Computed values

LDA predicts that InAl2As3 (P3m1) (+2.4% uniaxial strain along [0001]) has a strain energy of 4.996 meV atom⁻¹ and a tension-positive uniaxial stress of 2.800 GPa.

LDA predicts that Na$_2$PtH$_4$ (No. 139) (under biaxial strain of +3% in the (100) plane) (remark: doubtful) has a hole conductivity effective mass (directional harmonic mean) of 1.986 m_e.

PBE gives Zr4SiC (Imma) (on the lattice of Ti4SiC) an average DOS within approximately ±0.4 eV of the Fermi level of 0.571 states/eV per atom.

rev-vdW-DF2 predicts that Al$_2$Zn (No. 140) (external pressure of 9 GPa) has an average DOS within approximately ±0.2 eV of the Fermi level of 0.320 states/eV per atom.

PET-OMat-S (machine-learned potential) predicts that MnPb (No. 198) has a ΔH$_f$ of 0.44 eV/atom.

rSCAN predicts that AuInSe$_2$ (No. 115) (remark: doubtful: it includes the strain energy of another functional's geometry) has a ΔH$_f$ of -0.37 eV/atom.

When Cs2AgYCl6 (Fm-3m) is measured, a = 10.698 Å (cubic elpasolite (K2NaAlF6 type)). PBEsol predicts that Cs$_2$AgYCl$_6$ (No. 225) has a length of lattice vector a of 10.58 Å, a mass density of 3.789 g/cc and a mean distance to the closest neighbouring atom of 2.841 Å.

SevenNet-l3i5 (machine-learned potential) gives PbSi$_4$C$_5$ (No. 82) a ΔH$_f$ of 0.16 eV/atom.

rigid-ion Morse (force field) gives NiO (nickel monoxide) (No. 225) (under biaxial strain of -2% in the (110) plane) a strain energy of 9.286 meV atom⁻¹ and an average in-plane stress (tensile positive) of -8.326 GPa.

AM05 predicts that MoAg (Cmmm) (-3% uniaxial strain along [100]) has a cell volume per atom of 15.8 Å³/atom.

PW91 gives LaSi$_2$ (lanthanum disilicide) (No. 191) a cell volume per atom of 21.8 Å³/atom.

PBE gives ordered Ge$_{0.25}$Si$_{0.75}$O$_2$ (No. 12) (under biaxial strain of -1.5% in the (100) plane) (remark: doubtful) a strain energy of 6.523 meV atom⁻¹.

PBE predicts that BiIn$_2$GaO$_6$ (No. 146) has a hole conductivity effective mass (directional harmonic mean) of 2.695 m_e, a polycrystalline shear modulus in the Voigt-Reuss-Hill approximation of 51.92 GPa, an E$_{Hill}$ of 139.2 GPa, an elastic stiffness coefficient c$_{11}$ of 243.8 GPa and an elastic stiffness coefficient c$_{12}$ of 129.0 GPa.

PBEsol gives TiNbS4 (P21/c) an average DOS within approximately ±0.4 eV of the Fermi level of 0.473 states/eV per atom and a total-energy difference E − E_R$\bar{3}$m of -196.5 meV atom⁻¹.

PBEsol gives YB3O6 (Ibam) (+1.2% biaxial strain in the (100) plane) a computed electronic band gap of 4.98 eV.

GFN1-xTB (tight binding) predicts that Ti$_5$C$_2$N$_3$ (No. 166) (under biaxial strain of -2% in the (0001) plane) has a strain energy of 10.21 meV atom⁻¹ and an average in-plane stress (tensile positive) of -9.411 GPa.